Calculated properties

formula; symmetry; theory; formation energy [eV per atom]
FeLiCsS2; Cmme; r²SCAN; -1.2
ZnRhNi14; Amm2; r²SCAN; 0.0
Bi2AgCl8; P-1; r2SCAN+rVV10; -1.0
GaRhHf4; I422; r²SCAN; -0.5